Simulation summary

crystal	space group	method	result
Ca2ZnH3O3F3	Cm	r²SCAN	mean bond length at the Ca site for 6-fold coordination 2.303 Å; mean bond length at the Zn site for 6-fold coordination 2.165 Å
CaLaMg4As4	C2/m	r²SCAN	mean bond length at the Ca site for 6-fold coordination 3.111 Å; mean bond length at the La site for 6-fold coordination 3.128 Å
CaTlI3	P21/m	r2SCAN+rVV10	mean bond length at the Ca site for 6-fold coordination 3.132 Å
SrCa5Se6	C2/m	r²SCAN	mean bond length at the Ca site for 6-fold coordination 2.985 Å
BaCaAg4S4	C2/m	r²SCAN	mean bond length at the Ca site for 6-fold coordination 2.945 Å; mean bond length at the Ba site for 6-fold coordination 3.062 Å
BaCa3SbTe2Cl	Immm	HSE06	mean bond length at the Ca site for 6-fold coordination 3.252 Å